Simulation summary

Cu12Ni2SiTe12 (space group P1) / GGA-PBEsol / G: 10 GPa / Young's modulus of elasticity: 28 GPa